* c-Si, substitutional vanadium impurity, charge 0, spin 1/2, about D2d symmetry, nucleus: V with 4 Si at 2.45 to 2.46 Å, part of the defect and with the most spin: PBEsol on HSE06 geometries (remark: the ground state is unsure; not a gapped ground state in this method; sensitive to the k-mesh) net spin on the atom (in its Voronoi cell) 1.485 electrons
* 4H-SiC (P63mc), Ni on Si's site, 4H polytype, charge +1, spin 1/2, on the hexagonal site of Si, about Cs symmetry, nucleus: C with 4 Si at 1.88 to 1.89 Å, 4.74 Å from the atom with the most spin, mean of 2 alike: r2SCAN on HSE06 geometries net spin on the atom (in its Voronoi cell) 0.016 electrons